First-principles data

orthorhombic CsKAgSb(1 1 0) [Ama2], 10.2 Å thick film by r2SCAN+D3(BJ) → γ_surf 0.50 J/m^2